Calculated properties

r2SCAN run on orthorhombic IrRhRuTi (Pmmm) finished: absolute value of eQV_zz/h at the iridium nucleus = 127 MHz, highest zero-field quadrupole resonance frequency of the Ir nuclei = 70.7 MHz
r2SCAN+rVV10 run on tetragonal La2SrAs2 (P4/mbm) finished: absolute value of eQV_zz/h at the lanthanum nucleus = 53.7 MHz, highest zero-field quadrupole resonance frequency of the La nuclei = 11.3 MHz, main component Vzz of the EFG tensor at As = 1.88 ×10²¹ V/m², asymmetry parameter of the electric field gradient at As = 0.43, absolute value of eQV_zz/h at the arsenic nucleus = 14.1 MHz, highest zero-field quadrupole resonance frequency of the As nuclei = 7.28 MHz
r2SCAN run on orthorhombic IrCo2Cr (Ama2) finished: absolute value of eQV_zz/h at the iridium nucleus = 205 MHz, highest zero-field quadrupole resonance frequency of the Ir nuclei = 111 MHz
r2SCAN run on hexagonal Ir3LuB2 (P6/mmm) finished: absolute value of eQV_zz/h at the iridium nucleus = 344 MHz, highest zero-field quadrupole resonance frequency of the Ir nuclei = 179 MHz, main component Vzz of the EFG tensor at B = -0.35 ×10²¹ V/m², absolute value of eQV_zz/h at the boron nucleus = 0.346 MHz, highest zero-field quadrupole resonance frequency of the B nuclei = 0.173 MHz
r2SCAN+rVV10 run on CsAuUS3 (Cmcm) finished: absolute value of eQV_zz/h at the gold nucleus = 237 MHz, highest zero-field quadrupole resonance frequency of the Au nuclei = 119 MHz
r2SCAN run on tetragonal Ir2MgO6 (P42/mnm) finished: absolute value of eQV_zz/h at the iridium nucleus = 374 MHz, highest zero-field quadrupole resonance frequency of the Ir nuclei = 211 MHz
r2SCAN run on orthorhombic AlGaIr2Mn2Ti2 (C222) finished: absolute value of eQV_zz/h at the iridium nucleus = 49.3 MHz, highest zero-field quadrupole resonance frequency of the Ir nuclei = 25.3 MHz
r2SCAN run on tetragonal Sn4AuPd3La2 (P-4m2) finished: absolute value of eQV_zz/h at the gold nucleus = 89.5 MHz, highest zero-field quadrupole resonance frequency of the Au nuclei = 44.7 MHz
r2SCAN+rVV10 run on triclinic C18H18AuN6NaO2S6 (P-1) finished: absolute value of eQV_zz/h at the gold nucleus = 263 MHz, highest zero-field quadrupole resonance frequency of the Au nuclei = 140 MHz
r2SCAN+rVV10 run on tetragonal AuIrBa2N (P4/mmm) finished: absolute value of eQV_zz/h at the iridium nucleus = 1185 MHz, highest zero-field quadrupole resonance frequency of the Ir nuclei = 592 MHz, main component Vzz of the EFG tensor at Au = -4.11 ×10²¹ V/m², asymmetry parameter of the electric field gradient at Au = 0.00, absolute value of eQV_zz/h at the gold nucleus = 54.4 MHz, highest zero-field quadrupole resonance frequency of the Au nuclei = 27.2 MHz
r2SCAN+rVV10 run on tetragonal HgCs2GeTe4 (I-42m) finished: absolute value of eQV_zz/h at the mercury nucleus = 89.6 MHz, highest zero-field quadrupole resonance frequency of the Hg nuclei = 44.8 MHz
r2SCAN run on tetragonal NiMgCa2Ba (P4/mmm) finished: absolute value of eQV_zz/h at the calcium nucleus = 4.09 MHz, highest zero-field quadrupole resonance frequency of the Ca nuclei = 0.877 MHz
r2SCAN run on tetragonal Zn2Ir2Co2TaTi (P-4m2) finished: absolute value of eQV_zz/h at the tantalum nucleus = 29.5 MHz, highest zero-field quadrupole resonance frequency of the Ta nuclei = 6.11 MHz
r2SCAN run on trigonal Sn2IrNi (P-3m1) finished: absolute value of eQV_zz/h at the iridium nucleus = 565 MHz, highest zero-field quadrupole resonance frequency of the Ir nuclei = 282 MHz
r2SCAN run on tetragonal AuPd5Mg2 (I4/mmm) finished: absolute value of eQV_zz/h at the gold nucleus = 184 MHz, highest zero-field quadrupole resonance frequency of the Au nuclei = 92.2 MHz
r2SCAN run on tetragonal Ir2Rh5Co (I4/mmm) finished: absolute value of eQV_zz/h at the iridium nucleus = 6.17 MHz, highest zero-field quadrupole resonance frequency of the Ir nuclei = 3.18 MHz